| formula | space group | system | theory | remark | result |
|---|---|---|---|---|---|
| NiWO4 | P2/c | - | r2SCAN meta-GGA | not the ground state | net magnetization 0.3 Bohr magnetons per atom |
| BiAlPAs | R3m | - | SevenNet-l3i5 (machine-learned potential) | - | E_form -0.1 eV per atom |
| LaCd2 | P6/mmm | - | GGA-PBEsol | - | volume 25 Å³/atom |
| MgSn8 | I4/mmm | - | DFT-LDA | - | volume 25 Å³/atom |
| ordered In0.2Ga0.2Al0.6As | Imm2 | - | r2SCAN meta-GGA | - | lowest zone-center optical phonon frequency (negative if imaginary) 54.46 cm^-1; average ε_∞ 9.474; orientationally averaged refractive index in the long-wavelength limit 3.078 |
| ordered PbS0.6Se0.4 | C2/m | - | PET-OMAD-S (machine-learned potential) | - | lowest zone-center optical phonon frequency (negative if imaginary) 36.31 cm^-1 |
| InGa3P4 | Pm | at 1.5 GPa | HSE06 hybrid DFT | - | lowest zone-center optical phonon frequency (negative if imaginary) 61.92 cm^-1 |
| cubic BaSi2 | - | biaxial ε_∥ = +1%, (111) plane | r2SCAN meta-GGA | - | lowest zone-center optical phonon frequency (negative if imaginary) 56.16 cm^-1 |